Computed values

compound, symmetry, case, method, remark, result
ZnAg2GeTe4, Pc, "temperature: 900, bands: hse06, carriers: holes, doping: 19", strained cells' stresses (r²SCAN+rVV10), -, longitudinal elastic stiffness given to AMSET 70 GPa
skutterudite Ir2Sn3S3, -, -, r2SCAN, -, r2SCAN high-frequency relative permittivity 12.83
Li2PdH2, I4/mmm, -, r2SCAN, -, theoretical density 4.15 g/cm³; decomposition energy (negative if stable) -26 meV/atom; crystal binding energy relative to isolated atoms 2.85 eV atom⁻¹; density of states at the Fermi level 0.07 per eV per atom
Ga3CuZr2(11-2) slab, Cm, -, r2SCAN, -, specific surface energy 1.62 J m-2
ZrY3N4, Cmmm, -, r2SCAN, -, spin polarization of the current (negative for minority spin) 0.00 %; smallest unscreened plasma frequency for any polarisation direction 4.67 eV; ħω_p (largest principal component) 5.02 eV; resistivity–mean free path product 19.2 10⁻¹⁶ Ω m²; ρλ figure of merit along the optimum axis 18.3 10⁻¹⁶ Ω m²; resistivity–mean free path product along the least favorable axis 20.6 10⁻¹⁶ Ω m²
V2Ru3O10, P42/mnm, -, r2SCAN, -, total magnetic moment per atom 0.00 μ_B/atom
As3Cl7, P-1, -, "G0W0@r²SCAN, before the exciton", -, one-shot GW bandgap before subtracting the exciton binding energy 4.18 eV
Rb2SnCl2F2, Pnma, -, DD-r²SCANH with spin-orbit coupling, -, theoretical E_g 6.43 eV
Be5Si3, Cmcm, -, r2SCAN, -, volume per atom 12.8 A^3/atom
BiScO3, R3c, -, r²SCAN with spin-orbit coupling, -, r2SCAN overall share of conduction-band-edge spins along a single axis 92 %; r2SCAN VBM valley splitting 8 meV
NaLiCa4Sb2O2, Pmm2, -, r²SCAN+rVV10, -, total magnetic moment per atom 0.00 μ_B/atom
Ti3Sn11O7, P21, -, r2SCAN, without spin-orbit coupling, theoretical E_g 0.00 eV
SnAu2Sm, Fm-3m, -, r2SCAN, -, formation enthalpy -0.72 eV atom⁻¹
BiAsTe3, R3m, -, r²SCAN+rVV10, -, theoretical E_g 0.56 eV
Ga4As2S3, Cmc21, -, QSGW with the vertex, -, E_g (QSGW with vertex corrections) 3.16 eV; minimum direct band gap from QSGW with vertex corrections 3.16 eV
MgCd5As4, Pbca, -, HSE06, -, theoretical minimum direct energy gap 0.58 eV